{"formula": "amorphous Si0.71La0.21B0.08O0.459N0.931", "xc": "r2SCAN+rVV10", "remark": "a learned potential made the glass", "constant-volume specific heat (harmonic approximation, 500 K) [J/(g K)]": 0.676, "constant-volume specific heat (harmonic approximation, 600 K) [J/(g K)]": 0.719}